Computed values

amorphous SiO₂ with a monoclinic HfO₂(001) overlayer, O atom (bonded to 1 H at 0.96 Å and 1 Si at 1.64 Å with an angle of 112°; bonded to the added H; 2.0 Å into the amorphous SiO2 from the interface) at interstitial H (charge +1; 2.2 Å into the amorphous SiO2 from the interface) in a stack
functional: PBEsol ΔSCF on HSE06 geometries
remark: atoms' shifts narrowly missed their lab check; one small model of the interface; includes a wider rearrangement of the stack
O 1s core-level shift relative to the same atom in the defect-free structure: 0.64 eV
initial-state term of ΔEB(O 1s) relative to the same atom in the defect-free model: 0.26 eV
O 1s ΔBE, final-state part (with defect minus without, same atom): 0.38 eV

solid Cu2(C10H19N2)2 (C10H19N2 has SMILES CC(C)(C)N=C1CCC(C)(C)[N-]1), P21/c molecular crystal with 2 formula units in the primitive unit cell
functional: r²SCAN+rVV10//rev-vdW-DF2
remark: the same calculation in rev-vdW-DF2 missed its lab check on differences between like compounds; melting and decomposition are ignored; a very soft mode may overstate the entropy and pressure
log10(p_vap/Pa) at 25 °C: -10.3
log10(p_vap/Pa) at 200 °C: 0.0
log10(p_vap/Pa) at 250 °C: 1.6
log10(p_vap/Pa) at 300 °C: 3.0
temperature at which the vapour pressure of the solid reaches 1 Torr: 541 K

surface reaction AlH₃Cl(ads) + RhCl₂(ads) → AlH₂Cl(ads) + RhHCl₂(ads) on Al/Rh-terminated RhAl(110)
functional: harmonic transition-state theory on RPBE//rev-vdW-DF2
remark: only an estimate, as no saddle converged; further bonds break past the saddle
log₁₀(k1/s⁻¹), forward step, per site with θ = 1 for each adsorbed reactant, T = 200 °C: 4.6
log₁₀(k1/s⁻¹), forward step, per site with θ = 1 for each adsorbed reactant, T = 300 °C: 6.0
log₁₀(k1/s⁻¹), forward step, per site with θ = 1 for each adsorbed reactant, T = 400 °C: 7.0
log10 of the site-normalized backward rate constant in s⁻¹ at unit coverages, 300 °C: 3.1

HfI4 adsorbed on Si(100)-(2×1), with one OH and one H on each dimer, and every OH on the same side of the row, coverage 0.85 per nm², intact
functional: RPBE-D3//r²SCAN+rVV10
remark: not checked against measurements
E_ads (negative for stable adsorption): -0.87 eV

Ti(NH)Br₂* dissociation into TiBr₂* and NH* on the N/Ti-terminated TiN(100) surface
functional: rev-vdW-DF2
remark: this method puts whole depositions too far uphill
reaction energy at infinite separation of the adsorbed species: 2.00 eV

Co(CH3CH(CH2)CH3)(tmeda)Cl adsorbed on Al/Co-terminated CoAl(110), tmeda: tetramethylethylenediamine
functional: RPBE//rev-vdW-DF2
remark: the same calculation in rev-vdW-DF2 missed its lab check; a bond is so stretched that an adsorbate may be little more than its pieces
ΔEf (vs. Co(s), CH₄(g), NH₃(g), HCl(g), H₂(g)): 10.70 eV

a-C:H with 36 at.% H (modeled as C₉₆H₅₄), one Ne atom, transition structure at the limiting constriction of one cell, ring size 26 (all C), centered 1.43 Å from the closest atom of the pristine network, guest–host d_min = 1.92 Å for Ne···H
functional: r²SCAN+rVV10
remark: the glass is a bond-switching model
highest harmonic frequency from the guest-only partial Hessian: 360 1/cm
2nd highest harmonic vibrational wavenumber of the guest in the rigid glass: 220 1/cm

SiO₂(101) (α-cristobalite) with a surface hydroxyl density of 4.9 nm⁻² in the form of single silanols, etch step (*NH)2(*O)SiF + HF(g) + H2O(g) → (*NH)(*O)SiF2···*NH2 + H2O(g) (HF adding across the Si-N back bond, with H2O as the proton's relay; NH in place of two of the site's O neighbours), 1.63 nm² slab cell
functional: rev-vdW-DF2//r²SCAN+rVV10
remark: r2SCAN+rVV10 missed its lab check on barriers
intrinsic activation energy (relative to the adsorbed reactant): 0.84 eV
ΔETS (relative to the separated reactants): -0.36 eV
ETS − E_products(ads): 0.51 eV

an adlayer of OH on Si-terminated ZrSi2(021) (axes c < a < b), 0.92 nm² cell
functional: r²SCAN+rVV10//rev-vdW-DF2
remark: not checked against measurements; the surface itself rearranges; at best metastable in rev-vdW-DF2
average formation energy per adsorbate with respect to H₂O and H₂ gases, 13.1 adsorbates/nm²: -1.29 eV

NH3 adsorbed on Co/Si-terminated CoSi(100)
functional: detailed balance with unit sticking on RPBE//rev-vdW-DF2
remark: the same calculation in rev-vdW-DF2 missed its lab check on binding energies
log10 k_des(200 °C) in s⁻¹: 8.6
log10 k_des(300 °C) in s⁻¹: 9.8
log10 k_des(400 °C) in s⁻¹: 10.6

[Ni(C₂H₃O₂)(H₂O)₅]⁺(aq) = [Ni(C₂H₃O₂)(OH)(H₂O)₄](aq) + H⁺(aq), ligand, in any protonation state: acetate
functional: PBE0-D3(BJ)/SMD//B3LYP-D4 with 12 explicit outer waters
remark: the same calculation in ωB97M-V/SMD missed its lab check; the method's mean absolute error on like measurements is 2.2 log units
−log₁₀ Ka (T = 25 °C): 6.9

TMI on a clean Ru(0001) surface, coverage 0.99 per nm², reacted: split into InCH3 (on Ru) and 2 × CH3 (on Ru), 2 In-C bonds opened
functional: vdW-DF2
length of the shortest adsorbate-to-surface In-Ru bond: 2.79 angstrom